First-principles data

A C_Zn center in cubic zinc selenide (neutral point defects, number density 1·10²⁰ cm⁻³) was studied in PBEsol (partly with r2SCAN force constants) + T-matrix and Boltzmann transport (remark: the same calculation in r2SCAN missed its lab check; from a small supercell, whose images affect the defect strongly), where its phonon thermal conductivity at 300 K with the defect's mass mismatch but unchanged force constants equals 16.7 W/(m·K) and its lattice thermal conductivity at 300 K with defect scattering from force-constant changes only equals 11.0 W/(m·K).

the reaction Ru(C6H6)(chd)* → Ru(cyclo[CH2CHCHCHCHCH])(C6H6)* + H* on Al-terminated RuAl(100) precovered with 1.2 chd per nm² (1.61 nm² cell, chd: 1,3-cyclohexadiene) was studied in optB88-vdW//rev-vdW-DF2 (remark: the same calculation in rev-vdW-DF2 missed its lab check on clean surfaces' barriers), where its activation barrier relative to the adsorbed reactant equals 1.34 eV, its TS energy vs. gas-phase reactant equals 0.40 eV and its change in transition-state energy from the clean surface, with both energies relative to the gas equals 0.35 eV.

solid C4H14B2Cl6N2Si2 (SMILES C[Si](C)(Cl)[NH+]1[B-](Cl)(Cl)[NH+]([Si](C)(C)Cl)[B-]1(Cl)Cl) (crystalline molecular solid, Pbca phase, Z = 4 per primitive cell) was studied in PBE0-D4//rev-vdW-DF2 (remark: the same calculation in rev-vdW-DF2 missed its lab check on differences between like compounds), where its static sublimation energy without vibrational contributions equals 111.1 kJ/mol, its Δ_subH at 298 K equals 107.5 kJ/mol and its DFT-D4 dispersion term in the electronic sublimation energy equals 111.8 kJ/mol.

Within transition-state theory with Eckart tunneling on PBE0-D3(BJ)//ωB97X-D3(BJ), the gas-phase ligand exchange MoHCp(CO)3 + SiH2Cl2 → MoCpCl(CO)3 + SiH3Cl (remark: not checked against measurements; part of the path wasn't followed, so the barrier may be higher) is found to have a log₁₀[k∞(100 °C)/(cm³ molec⁻¹ s⁻¹)] of -37.2, a log₁₀[k∞(200 °C)/(cm³ molec⁻¹ s⁻¹)] of -32.5, a log₁₀[k∞(300 °C)/(cm³ molec⁻¹ s⁻¹)] of -29.4 and a log₁₀[k∞(400 °C)/(cm³ molec⁻¹ s⁻¹)] of -27.3.

Within r2SCAN, Ir on Zn's site in MgZnO2 (Pmc21) (an ordered alloy) (remark: this charge state isn't settled) is found to have a nearest-neighbour Ir–O distance, charge state -1 of 1.96 angstrom and an Ir displacement from the ideal lattice site, charge state -1 of 0.66 angstrom.

Me-amd release from adsorbed SiIN(C(CH3)(NCH3))(CH3) to give adsorbed Me-amd and adsorbed SiI on Ni/Si-terminated NiSi(010) (axes b < a < c) (Me-amd: N,N'-dimethylacetamidinate) was studied in RPBE//rev-vdW-DF2 (remark: the barrier may be too low, as DFT didn't follow the whole path), where its activation barrier relative to the adsorbed reactant equals 0.26 eV.

Interstitial Fe in cristobalite-like GeSe2 (I-42d) (in the growth that favours it most, with chemical potentials relative to the elements of -0.36 eV for Fe) was studied in r2SCAN+rVV10 with HSE06 band edges (remark: a lower state may be missing; not checked against measurements), where its formation energy ΔEf with the Fermi level at the center of the bandgap equals 1.04 eV.

F_O-Nb_Hf in baddeleyite-type hafnium oxide (charge +1, spin 1/2, on the O site with 3 Hf at a mean 2.08 Å, about C1 symmetry, nucleus: Nb with 6 O at 1.99 to 2.21 Å and 1 F at 2.22 Å, part of the defect and with the most spin) was studied in DD-PBE0 on HSE06 geometries (remark: transition-metal guests' couplings missed their lab check; much of the isotropic part may be the PAW potential's error; the PAW potential put a test molecule's isotropic part far off; the orbital term is left out, and may be large), where its isotropic hyperfine parameter a(⁹³Nb) equals -272 MHz.

Rh(CH2CHCH2)(CO)* dissociating into Rh(CH2CHCH2)* and CO* on Si-terminated RhSi (MnP type) (011) (indexed with b < a < c) precovered with 15.2 Si per square nanometre (in-plane cell area 1.58 nm²) was studied in r2SCAN+rVV10//rev-vdW-DF2 (remark: the same calculation in rev-vdW-DF2 missed its lab check on clean surfaces' barriers; the surface itself rearranges), where its activation barrier relative to the adsorbed reactant equals 0.42 eV and its transition-state energy relative to the separately adsorbed products equals 0.59 eV.

Within TASK, vacant O site near the boundary between Al2SiO5 and GaN(0001) (at 1.1 Å from interface 2 into amorphous Al2SiO5 (GaN (000-1), N face, against Al2SiO5), site bonded to 2 Al plus 1 Si) (remark: one site in one model; a lower structure may be missing; the same calculation in HSE06 missed its lab check) is found to have a +2/0 CTL relative to the GaN VBM of 2.05 eV.

Vacancy-mediated Ni diffusion on the Ta sublattice in cubic tantalum carbide (path: the lowest for long-range travel) was studied in RPBE (remark: a rival form or path lies close; not checked against measurements), where its ΔVm (> 0 if the migration barrier rises under compression) equals 6.8 Å³, its strain derivative of the migration barrier for biaxial strain in the (001) plane (tensile positive), minimum over orientations equals -294 meV/%, its strain derivative of the migration barrier for biaxial strain in the (001) plane (tensile positive), maximum over orientations equals -154 meV/%, its minimum strain derivative of the migration barrier over orientations, uniaxial stress along [100] (tensile strain positive) equals -145 meV/% and its highest change in migration barrier per unit tensile strain over all orientations, uniaxial stress along [100] equals -26 meV/%.

Zr_1 on Pd(111) was studied in RPBE (remark: the same calculation in r2SCAN+rVV10 missed its lab check on metal adatoms; the slab's magnetism may be an artefact), where its adatom adsorption energy E_ads (gas-phase atom as zero, negative if bound) equals -6.746 eV.

Within RPBE//rev-vdW-DF2, the dissociation step *RhCl(CO)2 → *RhCl(CO) + *CO on Al/Rh(211) with 5.6 Al atoms per nm² already on the surface (in-plane cell area 1.07 nm²) is found to have a TS energy vs. gas-phase reactant of -2.57 eV and a change in transition-state energy from the clean surface, with both energies relative to the gas of 0.05 eV.

the vapor-phase ligand metathesis of Ni(CH2CHCH2)2 with SiCl(CH3)3 giving Ni(CH2CHCH2)Cl and Si(CH2CHCH2)(CH3)3 was studied in r2SCAN-D4//ωB97X-D3(BJ) (remark: not checked against measurements), where its ΔH_rxn at 298 K equals 100.0 kJ/mol.

Within r2SCAN, the nearest metal to an H on metal at an O vacancy holding one H (charge -1; with two electrons trapped on metals) in amorphous 2:1:3 indium-gallium-zinc oxide (remark: such values missed their lab check; a learned potential made the glass; most sites may ionize in a larger cell; some sites aren't minima in HSE06; some sites include a lasting rearrangement of the glass; most sites are probably less stable than at charge +1) is found to have an average absolute value of e²qQ/h (C_Q) for ⁶⁷Zn at 11 such sites occupied by zinc of 23.5 MHz, a 11-site minimum of the magnitude of C_Q = eQV_zz/h for Zn-67 where the atom in question is Zn of 9.8 MHz, an upper end of the range of ⁶⁷Zn C_Q magnitudes across 11 sites occupied by zinc of 37.9 MHz, a ⁶⁷Zn C_Q magnitude std. dev. (1σ, 11 Zn sites) of 8.2 MHz, a mean ⁶⁷Zn abs(C_Q), 8 sites bonded to 3 O and 1 H of 23.7 MHz and a mean ⁶⁷Zn abs(C_Q), 3 sites bonded to 4 O and 1 H of 23.0 MHz.

the aqueous-phase reaction of H2O with SiH2(SiH3)-SiH3 (Si cluster model) that breaks the Si-Si bond (in neat water with 6 additional explicit waters, direct route without adduct formation) was studied in r2SCAN-D4/SMD//B3LYP-D4 (remark: this method missed its lab check; in ωB97M-V/SMD it lies below a neighboring minimum, so is no barrier from that side), where its relative free energy of the second transition structure (H transfer) at 25 °C, with the sum of the isolated reactants set to zero equals 96.7 kJ/mol.